DFT results

* triclinic Si<sub>7</sub>Ge<sub>5</sub>P<sub>16</sub> [P1, #1]: N12 mixing enthalpy with respect to P31c Si<sub>3</sub>P<sub>4</sub> and P31c Ge<sub>3</sub>P<sub>4</sub> 1.099 meV atom⁻¹